amorphous ternary oxide containing gallium and zinc in a mole ratio of 5 to 1, O atom (bonded to 3 Ga; 3.23 Å from the defect) at an O vacancy (charge 0; the missing O was bonded to 3 Ga; nearest metals Ga at 1.6 Å, Ga at 1.6 Å, Ga at 2.9 Å, Zn at 3.7 Å and Ga at 3.7 Å)
functional: DFT-r2SCAN
remark: such values missed their lab check; a learned potential made the glass
¹⁷O quadrupole coupling constant (C_Q): 5.69 MHz
electric field gradient asymmetry parameter: 0.36

initially bare InP(110), after adsorbing 10.9 Cl per nm², removal of one surface atom as PCl3(g), 1.47 nm² cell
functional: rev-vdW-DF2//r2SCAN+rVV10
remark: not checked against measurements; a rebuilt layer, which a real surface needn't reach; an upper bound
E<sub>removal</sub> (easiest site found, any ligands from the surface): 2.12 eV

hexagonal La2O3 [P-3m1], Sb on La's site, net spin 0 μB at charge 0 and 1 μB at charge -1
functional: DFT-r2SCAN
remark: one charge is never the lowest (negative U); the host also self-traps holes; such values missed their lab check
PL FWHM (0 K, hole capture, initial charge -1): 0.46 eV

amorphous ternary oxide containing indium and zinc in a mole ratio of 1 to 5, Zn atom (bonded to 4 O; 3.95 Å from the defect) at interstitial H (charge -1; as H on metal; nearest metals Zn at 1.6 Å, In at 1.9 Å, Zn at 2.2 Å, Zn at 3.1 Å and In at 3.2 Å)
functional: DFT-r2SCAN
remark: such values missed their lab check; a learned potential made the glass; usually not the lowest form at this charge; includes a lasting rearrangement of the glass; the sign means little, as η is near 1
⁶⁷Zn quadrupolar coupling constant C_Q: 22.6 MHz
electric field gradient asymmetry parameter: 0.97

Ir [Fm-3m], solute Mo on the (111) surface, unreconstructed, with the B step (close-packed, with a triangular microfacet), on the vicinal (332) surface with terraces 12.5 Å wide, one Mo per 8.1 Å of step, with Mo as an adatom on the terrace, in an fcc hollow
functional: DFT-PBEsol
μ(Mo): 0.0 μB

tetragonal (P42/nmc) Hf0.5Zr0.5O2 with Zn on 3.12% of the cation sites and compensating vacancies on 1.56% of the O sites, clamped to the polar phase's (111) plane at +2% biaxial strain, in its own lowest orientation, one quasi-random Zr16Hf15ZnO63 cell
functional: HSE06 on r2SCAN+rVV10 geometries
remark: not checked against measurements; the tetragonal cell is distorted, and is tetragonal only on average
theoretical bandgap (counting any defect levels): 5.71 eV

gas-phase formation of WO(SiCl<sub>3</sub>)F<sub>3</sub> and SiCl<sub>3</sub>F from WOF<sub>4</sub> and Si<sub>2</sub>Cl<sub>6</sub> by silylation
functional: r2SCAN-D4//ωB97X-D3(BJ)
remark: not checked against measurements
Δ‡H at 298 K (singlet PES, referenced to separated reactants): 156.6 kJ mol⁻¹

zinc-blende GaAs [F-43m], Ga on As's site next to N on As's site, charge 0, Cs symmetry
functional: RPBE at r2SCAN's lattice
remark: the ground state's spin is unsure; another spin is lower in r2SCAN
average N–Ga bond length (4 bonds of the defect N, 64-site supercell, single k-point): 2.074 angstrom